Compound & Space group & Functional & Remark & Result \\
\hline
Cs2NaSmF6 & Fm-3m & r2SCAN shifted to the HSE06 gap & 4f levels left out & refractive index at long wavelengths 1.50; electronic permittivity 2.26; refractive index at 589 nm 1.51; Abbe number 85; onset of direct absorption at 1 per μm 9.11 eV; calculated onset above band gap 0.01 eV \\
NaMn$_{3}$Cl$_{8}$ & C2/m & r2SCAN+U+rVV10 & - & elastic constant (C11) 53.4 GPa; elastic constant (C12) 13.8 GPa; elastic constant (C13) 8.8 GPa; elastic constant (C22) 61.0 GPa; elastic constant (C23) 7.9 GPa; elastic constant (C33) 23.5 GPa \\
ScPd2In3 & Pmc21 & DFT (r2SCAN) & - & mean Bader charge (Sc) 1.59 e; mean Bader charge (Pd) -1.13 e; mean Bader charge (In) 0.22 e \\
YSc$_{3}$Cu$_{4}$ & P4/mmm & DFT (r2SCAN) & - & width of hyperbolic range 0.00 eV; mean interband ε2 from 800 to 2500 nm 29 \\
ZrMoFe$_{4}$ & F$\bar{4}$3m & DFT (r2SCAN) & - & reflectance (450 nm) 58 %; reflectance (550 nm) 60 %; reflectance (633 nm) 60 %; reflectance (650 nm) 61 % \\
C$_{16}$H$_{20}$NiO$_{10}$ & P$\bar{1}$ & r2SCAN+rVV10 & - & energy of formation -0.5 eV per atom \\
C$_{15}$H$_{23}$NO & C2 & r2SCAN+rVV10 & - & elastic constant (C46) -0.1 GPa \\
YPtIn & P$\bar{6}$2m & DFT (r2SCAN) & - & resistivity times mean free path along worst axis 22.6 ×10⁻¹⁶ Ω m² \\
AgAuIn$_{2}$S$_{4}$ & I$\bar{4}$2m & r2SCAN+rVV10 & - & distance to the next valence band 0.00 eV \\
TmAgP$_{2}$Se$_{6}$ & P$\bar{3}$1c & r2SCAN+rVV10 & 4f levels left out & calculated least direct gap 2.01 eV \\
TbAsS & Pnma & DFT (r2SCAN) & - & bulk modulus 90 GPa \\
NbVS5 & P21/m & r2SCAN+rVV10 & - & site moments (Nb) 0.03 μB; site moments (V) 1.33 μB \\